Calculated properties

We ran DFT (PBE) on Al2AsSb in R3m (-0.8% biaxial strain in the (0001) plane) and found that its cell parameter a is 4.197 Å, its lattice parameter c is 20.85 Å, its theoretical density is 3.926 g cm⁻³, its mean nearest-neighbour (NN) spacing is 2.535 Å, its shortest Al nearest-neighbour distance is 2.487 Å and its maximum first-shell Al–neighbour separation r_max is 2.688 Å.